Calculated properties

InAu8 (100) surface [#12], slab thickness = 17.2 Å by GAM -> WF 4.64 eV
Zn2Au2Ti (001) surface [#63], slab thickness = 6.5 Å by PET-MAD-S 1.6 (machine-learned potential) -> specific surface energy 1.40 J m-2
ZnMo2 (10-10) surface [#164], slab thickness = 7.7 Å by DFT-PBEsol -> WF 3.92 eV
Ca2CdBi2 [Cmc21], (100) surface, 4.7 Å film by DFT-PBEsol -> mean nearest-neighbour (NN) spacing 2.989 Å, slab thickness between the outermost nuclei 4.059 Å, minimum interatomic distance 2.932 Å
In2Sb2SeS [Pm] by rev-vdW-DF2 -> electron effective mass m* 0.90 m0
PdScMg2 (110) surface [#216], slab thickness = 7.1 Å by DFT-HSE06 -> average DOS within approximately ±0.2 eV of the Fermi level 0.582 states/eV per atom
In3N2P [#156], Va(In)⁰ (site 6 of 6), 36-atom supercell by DFT-r2SCAN -> average outward displacement of the defect's nearest neighbors 0.472 Å, maximum atomic displacement in the host lattice 0.671 Å
Ga3In5Se4S4 [#1], Br(Se) (site 2 of 4), substitution level 1/8 by DFT (LDA) -> computed largest energy gap near the Fermi level 0.210 eV, computed energy gap between occupied and unoccupied states 0.000 eV
palladium phosphide sulfide (001) surface [#198], slab thickness = 8.7 Å by DFT (LDA) -> average DOS within approximately ±0.2 eV of the Fermi level 0.432 states/eV per atom
Sn2Au3Sb (110) surface [#15], slab thickness = 13.1 Å by DFT-r2SCAN (remark: doubtful) -> average DOS within approximately ±0.2 eV of the Fermi level 0.422 states/eV per atom
InTi4GeN2 (11-20) surface [#187], slab thickness = 7.6 Å by DFT-r2SCAN -> mean nearest-neighbour (NN) spacing 2.203 Å, slab thickness between the outermost nuclei 6.391 Å, minimum interatomic distance 1.931 Å
Zn5Pd6Hf (010) surface [#65], slab thickness = 6.0 Å by DFT-r2SCAN -> mean nearest-neighbour (NN) spacing 2.671 Å, slab thickness between the outermost nuclei 4.351 Å, minimum interatomic distance 2.652 Å
Ru2MoZr3Si3 [#8], Hf(Zr) (site 1 of 2), substitution level 1/9 by DFT-HSE06 -> ΔE_sub 0.08 eV
Sn7Ru2La3 [#10], Va(La)⁰ (next to 4 Ru and 10 Sn), 24-atom cell, chemical potentials of the pure elements by DFT-PBEsol -> formation energy E_f 3.84 eV
TaNbCSe2 [Cm] by rVV10 -> average DOS within approximately ±0.4 eV of the Fermi level 0.256 states/eV per atom, mixing enthalpy with respect to R-3m Nb2CSe2 and R-3m Ta2CSe2 -3.245 meV per atom
InZnSr6 [#12], Sr(In)⁰, 32-atom cell, chemical potentials of the pure elements by DFT-r2SCAN -> formation energy E_f 2.21 eV